First-principles data

compound  space group  case  theory  formation energy with the Fermi level at midgap [eV]
hexagonal La3CuGeS7  P63, hexagonal  Fe substitutional on Cu, in the growth regime where the defect forms most readily  r2SCAN with HSE06 band edges  0.42
rhombohedral lithium hexafluorotantalate  R-3, rhombohedral  Ta antisite on the Li site, in the growth regime where the defect forms most readily  r2SCAN with HSE06 band edges  -2.79
CaCrO4  I41/amd  Mn on Ca's site, in the growth that favours it most  r2SCAN with HSE06 band edges  1.44
monoclinic InGa7N8  Cm, monoclinic  Ga self-interstitial, chemical potentials set by the host's decomposition products  r2SCAN with HSE06 band edges  5.54